DFT results

Fe2P-type BaCl2
functional: r²SCAN, of the electrons alone, at long wavelengths
real part of the refractive index: 1.755
birefringence: 0.021
experiment: BaCl2 (α, Pnma): refractive index = 1.73 (at 589 nm)

KNO [C2/m]
functional: r²SCAN, of the electrons alone, at long wavelengths
real part of the refractive index: 1.589
birefringence: 0.312

LaBeB3O7 [Pc]
functional: PBEsol, of the electrons alone, at long wavelengths
real part of the refractive index: 1.941
birefringence: 0.030

K2GeCl6 [P63mc]
functional: r²SCAN, of the electrons alone, at long wavelengths
real part of the refractive index: 1.684
birefringence: 0.028